Simulation summary

Mg2Pb3S3Se2 [Imm2], at 8 GPa; r²SCAN; electron effective mass 0.28 m_e
PbMgSe₂ [Amm2]; TASK; electron effective mass 0.18 m_e
C₁₂H₁₄Cl₄N₄O₂Pt [P1̄], at 6 GPa; LDA; electron effective mass 2.16 m_e
YScO₄ [Cm]; vdW-DF3-opt1; electron effective mass 1.60 m_e